Simulation summary

Calculations on MgZn2Se2Te (space group P3m1) (on the lattice of CdZn2Se2Te) with PBE0 yield a theoretical lowest direct bandgap of 2.469 eV.